SrIrSi [P4/nmm] by DFT-PBEsol → bulk modulus 43 GPa
nine-layer rhombohedral BaRuO$_3$, uniaxial strain ∥ [0001]: +0.8% by DFT-r2SCAN → mean transverse strain -0.221 %
monoclinic Pt$_2$Cu$_3$ [C2/m, monoclinic] by DFT-r2SCAN → volume 13.2 Å³/atom
Rb3AsSe4 [I-43m] by PET-OMAD-S (machine-learned potential) → elastic constant C11 28.78 GPa, elastic constant C12 6.60 GPa, elastic constant C44 -3.16 GPa
tetragonal HfPbSi$_2$O$_8$ [I-4m2, tetragonal] by DFT (LDA) → formation energy -2.88 eV/atom
La4P3Se [I4/mmm], on the lattice of Y4P3Se by DFT-PBEsol → phonon-limited resistivity at 300 K 22.0 μΩ cm
orthorhombic TaRh$_2$ [Cmmm, orthorhombic], under biaxial strain of +1.6% in the (001) plane, other dimensions fixed by PET-OMAD-S (machine-learned potential) → energy relative to the unstrained cell 12.68 meV/atom, mean in-plane stress, positive in tension 8.380 GPa
monoclinic CrAgSe$_4$ [P2/m, monoclinic] by PBEsol+DMFT → calculated band gap 0.00 eV